{"compound": "SmHfF7", "space_group": "P2_1", "method": "r2SCAN+rVV10", "flatness of the equilibrium shape": 1.597, "share of the equilibrium shape on its main form of face [%]": 46}
{"compound": "KZn4P3", "space_group": "R-3m", "system": "neutral Zn vacancy (V_Zn), zinc chemical potential at its upper limit", "method": "r²SCAN", "formation energy [eV]": 0.79}